DFT results

the reaction Al(dmap)Cl* → Al(dmap)* + Cl* on Al-terminated NiAl(100), dmap: 1-dimethylamino-2-propoxide by optB88-vdW//rev-vdW-DF2 (remark: the same calculation in rev-vdW-DF2 missed its lab check) -> activation energy from the adsorbed reactant 0.11 eV
reaction Ru(CH2CHCHCH2)(PhEt)* → Ru(cyclo[C(CHCH3)CHCHCHCHCH])(CH2CHCHCH2)* + H* on Ru(0001) precovered with 5.0 O per nm², 1.59 nm² cell, PhEt: ethylbenzene by rev-vdW-DF2 (remark: this method missed its lab check on clean surfaces' barriers; a pose with a barely broken bond is lower; an adsorbed state may be short-lived) -> activation energy from the adsorbed reactant 0.34 eV
elementary step HCHO* → HCO* + H* on the Ir(111) surface precovered by 2.5 Me-amd nm⁻², 1.61 nm² cell, Me-amd: N,N'-dimethylacetamidinate by rev-vdW-DF2 (remark: this method missed its lab check on clean surfaces' barriers) -> activation energy from the adsorbed reactant 0.12 eV, reverse barrier referenced to the products adsorbed separately 0.69 eV
reaction Hf(NH3)Cp2Cl* → HfCp2Cl* + NH3* on Hf/N-terminated HfN(100) by r2SCAN+rVV10//rev-vdW-DF2 (remark: the same calculation in rev-vdW-DF2 missed its lab check) -> activation energy from the adsorbed reactant 0.47 eV
formation of Mo(CH3NCH2)(N(CH3)2)3* and H* from Mo(N(CH3)2)4* on the (321) surface of Mo with O preadsorbed at an areal density of 10.8 nm⁻², supercell area of 1.67 nm² by rev-vdW-DF2 (remark: this method missed its lab check on clean surfaces' barriers; the layer rearranges into a higher form than its reference, and a lower one may exist) -> activation energy from the adsorbed reactant 0.50 eV, E_TS relative to the gas-phase reactant -2.73 eV, transition-state destabilisation relative to the clean surface, both energies referenced to the gas (positive = less stable) 1.10 eV
reaction HI* → H* + I* on Rh(111) precovered with 1.9 (MeCp) per nm², supercell area of 1.57 nm² by optB88-vdW//rev-vdW-DF2 (remark: the same calculation in rev-vdW-DF2 missed its lab check on clean surfaces' barriers; a bond is so stretched that an adsorbate may be little more than its pieces; includes a transfer of charge that depends on the cell, and is probably overstated; the saddle is mainly another motion than the bond's breaking) -> activation energy from the adsorbed reactant 0.18 eV
CH2CCHNCH2* → CH2CCHNCH* + H* on Al/Cu-terminated θ-CuAl2(101) by RPBE//rev-vdW-DF2 -> activation energy from the adsorbed reactant 1.17 eV, E_TS relative to the gas-phase reactant -0.27 eV
reaction SiHN(C(CH3)(NCH(CH3)2))(CH(CH3)2)* → SiN(C(CH3)(NCH(CH3)2))(CH(CH3)2)* + H* at the Ni/Si-terminated NiSi(010) surface, with lattice constants b < a < c by RPBE//rev-vdW-DF2 (remark: may include a sideways shift of the top layer, which this method favours) -> activation energy from the adsorbed reactant 0.97 eV
SiHCl3* dissociation to SiHCl2* and Cl* on N(CH3)2-precovered (3.7 nm⁻²), Si-terminated C54-TiSi2(111), supercell area of 1.36 nm² by rev-vdW-DF2 (remark: this method missed its lab check on clean surfaces' barriers; the barrier may be too high, as the path starts above the reactants' lowest state; the surface itself rearranges; only an estimate, as no saddle converged) -> activation energy from the adsorbed reactant 1.09 eV, E_TS relative to the gas-phase reactant 0.70 eV
the reaction Mo(N(CH3)2)4* → Mo(N(CH3)2)3* + N(CH3)2* on Mo/Si-terminated tetragonal MoSi2(110) by optB88-vdW//rev-vdW-DF2 (remark: the same calculation in rev-vdW-DF2 missed its lab check) -> activation energy from the adsorbed reactant 1.01 eV, E_TS relative to the gas-phase reactant -3.07 eV
Al/Ru-terminated RuAl(110): Al(Me-amd)(C2H5)* -> Al(C2H5)* + Me-amd*, Me-amd: N,N'-dimethylacetamidinate by optB88-vdW//rev-vdW-DF2 (remark: the same calculation in rev-vdW-DF2 missed its lab check) -> activation energy from the adsorbed reactant 0.42 eV
the reaction Al(N(CH3)2)Br2* → AlBr2* + N(CH3)2* on Al-terminated D023-ZrAl3(110) by RPBE//rev-vdW-DF2 -> activation energy from the adsorbed reactant 0.67 eV, E_TS relative to the gas-phase reactant -0.85 eV